Calculated properties

- tetragonal MgFe₄Al₈ intermetallic (#139): DFT-r2SCAN EFG tensor eigenvalue V_zz for Mg 0.52 ×10²¹ V/m², Mg-site field-gradient asymmetry parameter 0.00, modulus of the magnesium nuclear quadrupole coupling e²Qq/h 2.51 MHz, highest Mg NQR frequency 0.754 MHz, EFG tensor eigenvalue V_zz for Fe -3.25 ×10²¹ V/m², Fe-site field-gradient asymmetry parameter 0.17
- orthorhombic CdH₂SeBr₂ (#36): r2SCAN+rVV10 EFG tensor eigenvalue V_zz for Se -30.6 ×10²¹ V/m², Se-site field-gradient asymmetry parameter 0.77, EFG tensor eigenvalue V_zz for Br -18.1 ×10²¹ V/m², Br-site field-gradient asymmetry parameter 0.22, modulus of the bromine nuclear quadrupole coupling e²Qq/h 135 MHz, highest Br NQR frequency 68.2 MHz
- tetragonal Ga₂SnSb (gallium tin antimonide) (#122): r2SCAN+rVV10 EFG tensor eigenvalue V_zz for Sb 0.78 ×10²¹ V/m², Sb-site field-gradient asymmetry parameter 0.00, modulus of the antimony nuclear quadrupole coupling e²Qq/h 10.2 MHz, highest Sb NQR frequency 3.05 MHz
- trigonal LiCeCu₂P₂ (lithium cerium copper phosphide) (#164): DFT-r2SCAN EFG tensor eigenvalue V_zz for Li 0.02 ×10²¹ V/m², EFG tensor eigenvalue V_zz for Cu 3.10 ×10²¹ V/m², Cu-site field-gradient asymmetry parameter 0.00, modulus of the copper nuclear quadrupole coupling e²Qq/h 16.5 MHz, highest Cu NQR frequency 8.26 MHz, EFG tensor eigenvalue V_zz for P 0.19 ×10²¹ V/m²
- monoclinic La₂Rh₂Sn intermetallic (#15): DFT-r2SCAN EFG tensor eigenvalue V_zz for La 9.16 ×10²¹ V/m², La-site field-gradient asymmetry parameter 0.94, modulus of the lanthanum nuclear quadrupole coupling e²Qq/h 45.6 MHz, highest La NQR frequency 8.85 MHz, EFG tensor eigenvalue V_zz for Rh 13.0 ×10²¹ V/m², Rh-site field-gradient asymmetry parameter 0.35
- monoclinic Sr₂GaSnN (strontium gallium tin nitride) (#11): r2SCAN+rVV10 EFG tensor eigenvalue V_zz for Ga 16.5 ×10²¹ V/m², Ga-site field-gradient asymmetry parameter 0.56, modulus of the gallium nuclear quadrupole coupling e²Qq/h 68.4 MHz, highest Ga NQR frequency 36.0 MHz, EFG tensor eigenvalue V_zz for Sn 6.45 ×10²¹ V/m², Sn-site field-gradient asymmetry parameter 0.18
- tetragonal Y₂ZrAg intermetallic (#123): DFT-r2SCAN EFG tensor eigenvalue V_zz for Y -2.80 ×10²¹ V/m², Y-site field-gradient asymmetry parameter 0.00, EFG tensor eigenvalue V_zz for Zr 3.19 ×10²¹ V/m², Zr-site field-gradient asymmetry parameter 0.00, modulus of the zirconium nuclear quadrupole coupling e²Qq/h 13.6 MHz, highest Zr NQR frequency 4.08 MHz
- monoclinic SnN₂S₂ (#12): r2SCAN+rVV10 EFG tensor eigenvalue V_zz for S -5.10 ×10²¹ V/m², S-site field-gradient asymmetry parameter 0.02, modulus of the sulfur nuclear quadrupole coupling e²Qq/h 8.55 MHz, highest S NQR frequency 4.28 MHz
- Tl2ZrI4Br2 (C2/m): r2SCAN+rVV10 EFG tensor eigenvalue V_zz for Tl -4.55 ×10²¹ V/m², Tl-site field-gradient asymmetry parameter 0.18, EFG tensor eigenvalue V_zz for Zr -5.51 ×10²¹ V/m², Zr-site field-gradient asymmetry parameter 0.14, modulus of the zirconium nuclear quadrupole coupling e²Qq/h 23.5 MHz, highest Zr NQR frequency 7.01 MHz
- hexagonal MgTe (magnesium telluride) (#176): r2SCAN+rVV10 EFG tensor eigenvalue V_zz for Mg 0.41 ×10²¹ V/m², Mg-site field-gradient asymmetry parameter 0.84, modulus of the magnesium nuclear quadrupole coupling e²Qq/h 1.97 MHz, highest Mg NQR frequency 0.534 MHz, EFG tensor eigenvalue V_zz for Te -6.62 ×10²¹ V/m², Te-site field-gradient asymmetry parameter 0.65
- monoclinic Sb₂SeSI₂ (#6): r2SCAN+rVV10 EFG tensor eigenvalue V_zz for Se 15.1 ×10²¹ V/m², Se-site field-gradient asymmetry parameter 0.53, EFG tensor eigenvalue V_zz for S -7.60 ×10²¹ V/m², S-site field-gradient asymmetry parameter 0.91, modulus of the sulfur nuclear quadrupole coupling e²Qq/h 12.8 MHz, highest S NQR frequency 7.20 MHz
- tetragonal BaSnAs₂ (barium tin arsenide) (#122): r2SCAN+rVV10 EFG tensor eigenvalue V_zz for Ba 7.20 ×10²¹ V/m², Ba-site field-gradient asymmetry parameter 0.00, modulus of the barium nuclear quadrupole coupling e²Qq/h 41.1 MHz, highest Ba NQR frequency 20.5 MHz, EFG tensor eigenvalue V_zz for Sn 9.81 ×10²¹ V/m², Sn-site field-gradient asymmetry parameter 0.00
- monoclinic BaCrCl₄ (barium chromium chloride) (#12): r2SCAN+U+rVV10 EFG tensor eigenvalue V_zz for Ba -2.16 ×10²¹ V/m², Ba-site field-gradient asymmetry parameter 0.05, modulus of the barium nuclear quadrupole coupling e²Qq/h 12.3 MHz, highest Ba NQR frequency 6.16 MHz, EFG tensor eigenvalue V_zz for Cr -0.21 ×10²¹ V/m², Cr-site field-gradient asymmetry parameter 0.30
- monoclinic Mg₅CrSe₆ (magnesium chromium selenide) (#12): DFT-r2SCAN EFG tensor eigenvalue V_zz for Cr 8.82 ×10²¹ V/m², Cr-site field-gradient asymmetry parameter 0.00, modulus of the chromium nuclear quadrupole coupling e²Qq/h 32.0 MHz, highest Cr NQR frequency 16.0 MHz
- La3Ag2Zn (P4/mmm): DFT-r2SCAN EFG tensor eigenvalue V_zz for Ag -0.36 ×10²¹ V/m², Ag-site field-gradient asymmetry parameter 0.00, EFG tensor eigenvalue V_zz for Zn 1.01 ×10²¹ V/m², Zn-site field-gradient asymmetry parameter 0.00, modulus of the zinc nuclear quadrupole coupling e²Qq/h 2.99 MHz, highest Zn NQR frequency 0.897 MHz
- triclinic Na₆VF₁₂ (sodium vanadium fluoride) (#2): DFT-r2SCAN EFG tensor eigenvalue V_zz for V -1.25 ×10²¹ V/m², V-site field-gradient asymmetry parameter 0.29, modulus of the vanadium nuclear quadrupole coupling e²Qq/h 1.57 MHz, highest V NQR frequency 0.334 MHz
- orthorhombic Hf₆Fe₅Ga intermetallic (#71): DFT-r2SCAN EFG tensor eigenvalue V_zz for Ga -0.76 ×10²¹ V/m², Ga-site field-gradient asymmetry parameter 0.25, modulus of the gallium nuclear quadrupole coupling e²Qq/h 3.16 MHz, highest Ga NQR frequency 1.60 MHz
- hexagonal Ca₃PtIn₃Ge₂ (calcium platinum indium germanide) (#189): DFT-r2SCAN EFG tensor eigenvalue V_zz for Ca 0.74 ×10²¹ V/m², Ca-site field-gradient asymmetry parameter 0.36, modulus of the calcium nuclear quadrupole coupling e²Qq/h 0.732 MHz, highest Ca NQR frequency 0.155 MHz, EFG tensor eigenvalue V_zz for In -9.92 ×10²¹ V/m², In-site field-gradient asymmetry parameter 0.42
- rhombohedral KYNb₆F₁₈ (potassium yttrium niobium fluoride) (#146): DFT-r2SCAN EFG tensor eigenvalue V_zz for K -0.175 ×10²¹ V/m², K-site field-gradient asymmetry parameter 0.00, modulus of the potassium nuclear quadrupole coupling e²Qq/h 0.256 MHz, highest K NQR frequency 0.128 MHz, EFG tensor eigenvalue V_zz for Y -1.99 ×10²¹ V/m², Y-site field-gradient asymmetry parameter 0.00
- rhombohedral K₂Pb(SeO₄)₂ (#166): DFT-r2SCAN EFG tensor eigenvalue V_zz for Se -1.27 ×10²¹ V/m², Se-site field-gradient asymmetry parameter 0.00
- orthorhombic Y₂ZnGa₃ intermetallic (#25): DFT-r2SCAN EFG tensor eigenvalue V_zz for Zn 5.04 ×10²¹ V/m², Zn-site field-gradient asymmetry parameter 0.16, modulus of the zinc nuclear quadrupole coupling e²Qq/h 14.9 MHz, highest Zn NQR frequency 4.44 MHz
- Y6SnGe2S3 (C2/m): DFT-r2SCAN EFG tensor eigenvalue V_zz for Sn 10.2 ×10²¹ V/m², Sn-site field-gradient asymmetry parameter 0.43, EFG tensor eigenvalue V_zz for Ge 0.83 ×10²¹ V/m², Ge-site field-gradient asymmetry parameter 0.73, modulus of the germanium nuclear quadrupole coupling e²Qq/h 3.95 MHz, highest Ge NQR frequency 0.629 MHz
- tetragonal Sc₂ZrSnB (scandium zirconium tin boride) (#123): DFT-r2SCAN EFG tensor eigenvalue V_zz for Sc -11.1 ×10²¹ V/m², Sc-site field-gradient asymmetry parameter 0.15, modulus of the scandium nuclear quadrupole coupling e²Qq/h 59.2 MHz, highest Sc NQR frequency 12.7 MHz, EFG tensor eigenvalue V_zz for Zr -28.8 ×10²¹ V/m², Zr-site field-gradient asymmetry parameter 0.00
- AuVTe4 (P21/c): r2SCAN+rVV10 EFG tensor eigenvalue V_zz for V -1.30 ×10²¹ V/m², V-site field-gradient asymmetry parameter 0.40, modulus of the vanadium nuclear quadrupole coupling e²Qq/h 1.64 MHz, highest V NQR frequency 0.345 MHz